DFT results

Calculations on the (110) surface plane of CaZnP (C2/m) (7.4 Å film) with AM05 (remark: doubtful: it includes the strain energy of another functional's geometry) yield a surface energy of 1.23 J m⁻².
Calculations on the (10-10) surface plane of Sc3ZnN (R-3c) (5.3 Å film) with PET-OMAD-S+D3(BJ) (machine-learned potential) yield a surface energy of 2.18 J m⁻².
Calculations on the (110) surface plane of ZrNb2Mo (P4/mmm) (6.8 Å film) with LDA (remark: doubtful: it includes the strain energy of another functional's geometry) yield a surface energy of 2.47 J m⁻².
Calculations on the (010) surface plane of Ag5F6 (C2/m) (4.9 Å film) with PBEsol yield a surface energy of 0.66 J m⁻².
With r2SCAN, we obtain for the (110) surface plane of CsVCl6 (F-43m) (7.1 Å film) a surface energy of 0.06 J m⁻².
Calculations on the (11-20) surface of CrRu3 (P-6m2) (4.0 Å film) with PBEsol yield a surface energy of 3.30 J m⁻².
Calculations on the (11-20) surface of RbGeO6I (P312) (10.1 Å film) with LDA (remark: doubtful: it includes the strain energy of another functional's geometry) yield a surface energy of 1.01 J m⁻².
Calculations on the (100) surface plane of ScPd7Ge2 (I4/mmm) (6.0 Å film) with r2SCAN yield a surface energy of 1.50 J m⁻².
Calculations on the (0001) surface plane of Sc4Pt2Ag (R-3m) (14.8 Å film) with PBEsol yield a surface energy of 1.11 J m⁻².
With BEEF-vdW, we obtain for the (100) surface plane of ScAgGa (Immm) (8.9 Å film) (remark: doubtful: it includes the strain energy of another functional's geometry) a surface energy of 1.18 J m⁻².
With OFR2, we obtain for the (010) surface plane of Cd3SSe2 (Cc) (19.1 Å film) (remark: doubtful: it includes the strain energy of another functional's geometry) a surface energy of 0.41 J m⁻².
Calculations on the (100) surface of Mg5Se4Te (I-4m2) (4.3 Å film) with r2SCAN yield a surface energy of 0.42 J m⁻².
With PET-OMAD-S (machine-learned potential), we obtain for the (100) surface plane of SrMg2PtIn (I4mm) (13.1 Å film) a surface energy of 0.76 J m⁻².
With MACE-MPA-0 (machine-learned potential), we obtain for the (100) surface plane of Mg4Ag3 (I4/mmm) (8.3 Å film) a surface energy of 0.93 J m⁻².
Calculations on the (110) surface plane of Zr2NbIn (P4/mmm) (5.0 Å film) with HSE06 (remark: doubtful: it includes the strain energy of another functional's geometry) yield a surface energy of 1.71 J m⁻².
Calculations on the (11-20) surface plane of CdHg2Zn2Se5 (R3m) (6.3 Å film) with PET-MAD-S 1.6 (machine-learned potential) yield a surface energy of 0.32 J m⁻².
With PET-OMAD-S (machine-learned potential), we obtain for the (10-10) surface of Y3IrPd2Al3 (P-62m) (18.1 Å film) a surface energy of 1.33 J m⁻².
With SevenNet-0 (machine-learned potential), we obtain for the (11-20) surface plane of Au3Cu (R-3m) (7.1 Å film) a surface energy of 1.00 J m⁻².
Calculations on the (11-20) surface plane of TlO3Cl (R3m) (6.0 Å film) with r2SCAN yield a surface energy of 0.16 J m⁻².
Calculations on the (10-10) surface plane of Ru5Ir (P-62m) (4.0 Å film) with r2SCAN+SOC yield a surface energy of 3.32 J m⁻².
Calculations on the (001) surface plane of KAs (P2_12_12_1) (5.8 Å film) with WC (remark: doubtful: it includes the strain energy of another functional's geometry) yield a surface energy of 0.23 J m⁻².
With HISS+SOC, we obtain for the (001) surface of BiAlO3 (Pcca) (14.7 Å film) (remark: doubtful: it includes the strain energy of another functional's geometry) a surface energy of 1.85 J m⁻².
Calculations on the (010) surface plane of YAsSe (Pnma) (9.6 Å film) with PET-OMAD-S+D3(BJ) (machine-learned potential) yield a surface energy of 1.68 J m⁻².
Calculations on the (100) surface plane of SrPdZnSn2 (P4/nmm) (9.1 Å film) with rev-vdW-DF2 (remark: doubtful: it includes the strain energy of another functional's geometry) yield a surface energy of 0.88 J m⁻².